Calculated properties

compound, symmetry, system, theory, remark, result
CoSi4, "P3121, trigonal", "Ge replacing Si (GeSi) (site 2 of 3), sublattice concentration 1/24", DFT-r2SCAN, -, density of states within about 0.4 eV of the Fermi level 0.210 states/eV per atom
RhAu8, "I4/mmm, tetragonal", -, DFT-PBEsol, -, lowest optical phonon at the zone centre (negative if imaginary) 73.21 cm⁻¹
PtPS, "P213, cubic", "Se replacing S (SeS), sublattice concentration 1/16", PET-OMAD-S (machine-learned potential), -, substitution energy 0.3 eV
Sn3GeO8(0 1 0) surface, "Immm, orthorhombic", 9.9 Å thick film, TASK, -, electron affinity 5.8 eV
ZrAuCu4, "F-43m, cubic", "neutral Cu-on-Zr antisite (CuZr), 24-site supercell", r²SCAN+SOC, -, density of states within about 0.4 eV of the Fermi level 0.437 states/eV per atom
Hf4S7Se, -, isolated sheet, DFT-HSE06, -, ionization energy 6.7 eV
Hf2IrAl3(10-10) surface, "P63/mmc, hexagonal", 9.0 Å thick film, DFT-PBEsol, -, surface energy 1.8 J/m2
NaBa2Sr2Ta3O12, "Fmmm, orthorhombic", -, DFT-PBEsol, doubtful, hole mass (harmonic mean over directions) 1.072 m_e